## BiSSbTe₂ (No. 12)
PBE+D3 results
lowest optical-branch frequency at the BZ center (negative for an imaginary mode): 41.45 cm-1